r2SCAN predicts that a Ga atom (bonded to 4 O; 2.76 Å from the defect) at an O vacancy (charge 0; the missing O was bonded to 4 Ga; nearest metals Ga at 1.9 Å, Ga at 1.9 Å, Ga at 2.4 Å, Ga at 2.8 Å and Ga at 3.1 Å) in amorphous InGaO_x (In/Ga = 1/5) (remark: such values missed their lab check; a learned potential made the glass; includes a lasting rearrangement of the glass) has a ⁷¹Ga quadrupole coupling C_Q (eQV_zz/h) of -11.0 MHz and an EFG tensor asymmetry of 0.74.

HSE06 on r²SCAN geometries gives an O atom (bonded to 2 In and 2 Zn; 3.65 Å from the defect) at interstitial H (charge -1; as a hydroxyl; nearest metals Zn at 2.4 Å, Zn at 2.5 Å, In at 2.9 Å, Zn at 3.0 Å and In at 3.1 Å) in amorphous InZnO_x (In/Zn = 1/2) (remark: such values missed their lab check; a learned potential made the glass; it may ionize in a larger cell; metals trap two of the electrons, and in HSE06 such forms are almost never as stable as charge +1; includes a lasting rearrangement of the glass) a C_Q(¹⁷O) of -4.24 MHz.

ωB97X-D3(BJ) gives the exchange reaction PtF$_{6}$(g) + BCl$_{3}$(g) → PtClF$_{5}$(g) + BCl$_{2}$F(g) a S(TS) − S(reactants) at 298 K and 1 bar, triplet path, step 2 of 2, reactants at infinite separation of -112.9 J/(mol K) and a zero-point contribution to the transition-state enthalpy relative to the separated reactants, triplet path, step 2 of 2 of -1.1 kJ mol⁻¹.

harmonic transition-state theory on RPBE//rev-vdW-DF2 predicts that *CoF → *Co + *F on the mixed Co/Si-terminated CoSi$_{2}$(110) surface has a log10 of the forward rate constant in s⁻¹ at 200 °C of 2.8, a log10 of the forward rate constant in s⁻¹ at 300 °C of 4.4, a log10 of the forward rate constant in s⁻¹ at 400 °C of 5.5 and a log10 k$_{b}$ (s⁻¹ per site, unit coverages) at 300 °C of -12.8.

r2SCAN predicts that GaSb in F-43m, No. 216 (sheared along [-1-12] on (111), cell otherwise free to relax) has a relative volume change at 1.4% shear strain of 0.0 %, a relative volume change at 3.5% shear strain of 0.0 %, a relative volume change at 7% shear strain of 0.0 %, a relative volume change at 10.5% shear strain of 0.0 %, a relative volume change at 14% shear strain of 0.0 % and a relative volume change at 17.5% shear strain of 0.1 %.

r2SCAN predicts that an O atom (bonded to 1 In and 2 Ga; 3.93 Å from the defect) at an O vacancy with one H 6.0 Å away (charge -1; as H on metal; the missing O was bonded to 1 In and 2 Ga; the metals nearest to the vacant site are In at 2.0 Å, Zn at 2.3 Å, Ga at 2.5 Å, Ga at 3.0 Å and In at 3.1 Å) in amorphous In-Ga-Zn oxide (In:Ga:Zn = 2:3:1) (remark: such values missed their lab check; a learned potential made the glass; it may ionize in a larger cell; metals trap two of the electrons, and in HSE06 such forms are almost never as stable as charge +1) has a C_Q(¹⁷O) of 5.30 MHz and an EFG tensor asymmetry of 0.14.

LAK on r²SCAN geometries gives an O atom (bonded to 2 In and 3 Zn at 2.08 to 2.30 Å) in amorphous InZnO_x (In/Zn = 2/1) (defect-free, melt-quenched sample 3) (remark: such values missed their lab check; a learned potential made the glass; the sign means little, as η is near 1) a C_Q(¹⁷O) of 1.74 MHz.

PBEsol predicts that a Be substitutional on Sn in rutile SnO$_{2}$ in P4$_{2}$/mnm, No. 136 (charge state -2, Be relaxed off-center) has a d(Be–O) for the 6th closest O atom among the neighbours of Be and of its initial site of 2.59 angstrom and a stretching constant k(Be–O) for the 6th nearest O among atoms neighboring Be or its starting site of -1.6 eV/Å².